Simulation summary

Al<sub>4</sub>W (P1, triclinic), Cd<sub>Al</sub> center (site 7 of 7), substituted fraction x = 1/24 / vdW-DF-cx (remark: doubtful: it includes the strain energy of another functional's geometry) / substitution energy: 1.03 eV